* tetragonal AlB2N2P in I-4m2: HSE06@PBE calculated VBM–CBM gap 1.91 eV
* Ba2PI in R-3m: PET-OMat-S+D3(BJ) (machine-learned potential) second-order elastic constant C44 17.66 GPa, polycrystalline Poisson's ratio ν (Hill average) 0.272, isotropic aggregate V_P 3.199 km/s, v_t (polycrystal) 1.792 km/s, Debye temperature from elastic wave velocities 174.1 K